Calculated properties

Sc$_{5}$Pd$_{3}$ (space group #193); r2SCAN; volume: 19.6 Å³/atom
CaGa2O4 (space group P21/c), Pt on Ga's site; the study of a defect (r²SCAN, against HSE06's band edges); defect's formation energy in mid-gap, under the growth that favours it: 1.92 eV
M-type terbium tantalate; r2SCAN; formation energy: -3.57 eV/atom
(112)-oriented NbPdGe surface (space group #62); r²SCAN+rVV10; surface energy: 2.00 J/m2